ZrTi2GeO8 [Cm, no. 8]
functional: PET-OMat-S (machine-learned potential)
average volume per atom: 12.3 Å^3/atom